Computed values

r²SCAN run on Ba₂MnAlN₃ (P2₁, no. 4) finished: V/N = 18 A^3/atom
r²SCAN run on AlMo₃O₆ (R32, no. 155) finished: V/N = 11 A^3/atom
r2SCAN+rVV10 run on Rh₂ZrS₅ (C2/m, no. 12) finished: V/N = 17 A^3/atom
r²SCAN run on BaRuF₅ (P2₁/c, no. 14) finished: V/N = 14 A^3/atom